Calculated properties

* Sr2Ag4Te3S [Amm2]: PET-MAD-S 1.6+D3(BJ) (machine-learned potential) (remark: doubtful: the cell and its end members may not have kept one structure) E_mix (ref. SrAg₂Te₂ and SrAg₂S₂, both I4/mmm) 22.32 meV per atom